Calculated properties

Task: estimate the DFT-r2SCAN result for AcLaH6 (R-3m).
Answer: energy offset between the first and second valence bands 2.39 eV

Q: What does DFT-r2SCAN give for KIrV2O8 (C2/m)?
A: The atomic volume is 15.7 Å³/atom.

Task: estimate the r2SCAN+U+rVV10 result for VCl4 (P-1).
Answer: C45 0.2 GPa, C46 -0.1 GPa and C56 0.9 GPa

Task: estimate the DFT-r2SCAN result for Mg2Na2F7 (Fd-3m).
Answer: orbital-resolved DOS at E_F for F 2p (eV⁻¹ per F atom) 1.68